Simulation summary

r2SCAN+rVV10 predicts that CsCuTe in C2/m, #12 has an electron effective mass of 0.46 m_e. DFT-r2SCAN predicts that IrP3O9 in Cc, #9 has an electron effective mass of 5.50 m_e. r2SCAN+rVV10 predicts that Cs2Mg2SbAs in P4mm has an electron effective mass of 0.39 m_e. r2SCAN+rVV10 predicts that C30H30N8O6 in P-1, #2 has an electron effective mass of 9.80 m_e. r2SCAN+U gives K4U3NbO12 in Im-3m, #229 an electron effective mass of 4.50 m_e. r2SCAN+rVV10 predicts that CsRb3K2As2 in P3m1, #156 has an electron effective mass of 0.18 m_e. r2SCAN+rVV10 gives K2Na2TeS in P4mm, #99 an electron effective mass of 0.30 m_e. DFT-r2SCAN predicts that Cs3RbAg2F9 in P-3m1 has an electron effective mass of 6.90 m_e. r2SCAN+U predicts that nickel(III) phosphate in Pna2_1, #33 has an electron effective mass of 30.00 m_e. DFT-r2SCAN gives AgMgGaF6 in P-31c, #163 an electron effective mass of 0.54 m_e. DFT-r2SCAN predicts that Na3IO4 in Pmn2_1, #31 has an electron effective mass of 0.83 m_e. r2SCAN+rVV10 gives Fr2AgAmCl6 in Fm-3m an electron effective mass of 11.00 m_e. r2SCAN+rVV10 gives Tl3Ca2US6 in C2/m an electron effective mass of 5.00 m_e. DFT-r2SCAN gives LiPbPO4 in Pna2_1, #33 an electron effective mass of 0.89 m_e. DFT-r2SCAN gives Rb2Pt(OH)6 in R-3, #148 an electron effective mass of 1.20 m_e. r2SCAN+U+rVV10 predicts that Cs3KMn2Cl8 in P-3m1, #164 has an electron effective mass of 0.58 m_e. DFT-r2SCAN gives BaGe(BO3)2 in R-3, #148 an electron effective mass of 1.20 m_e. DFT-r2SCAN gives Li4PbGeO6 in C2, #5 an electron effective mass of 0.57 m_e. DFT-r2SCAN gives KAgH2 in I-42d an electron effective mass of 0.44 m_e. DFT-r2SCAN gives NaLi2PS4 in I-42m, #121 an electron effective mass of 0.64 m_e. r2SCAN+U predicts that Ba2CrTaO6 in P63/mmc has an electron effective mass of 1.40 m_e. DFT-r2SCAN predicts that yttrium oxytelluride in Fddd, #70 has an electron effective mass of 0.77 m_e. DFT-r2SCAN gives Ag3PbF7 in Cm, #8 an electron effective mass of 0.53 m_e. r2SCAN+rVV10 gives Cs4HfTe4 in I-42m an electron effective mass of 1.10 m_e. DFT-r2SCAN predicts that KAu(SO4)2 in C2/c, #15 has an electron effective mass of 6.60 m_e. r2SCAN+rVV10 gives Cs2Pb2Cl5F in Amm2 an electron effective mass of 0.44 m_e. r2SCAN+U gives CaMnO3 in Cmcm an electron effective mass of 1.60 m_e. r2SCAN+U predicts that InAlW2O8 in P-3m1 has an electron effective mass of 3.20 m_e. DFT-r2SCAN predicts that RbAg2PSeS3 in Cm has an electron effective mass of 0.25 m_e. r2SCAN+rVV10 predicts that Ba2Ge2Te5 in Pna21 has an electron effective mass of 0.49 m_e. r2SCAN+rVV10 gives SrIn2As2 in P2/m, #10 an electron effective mass of 0.14 m_e. r2SCAN+rVV10 gives Rb6O2Se in C2/m, #12 an electron effective mass of 0.41 m_e.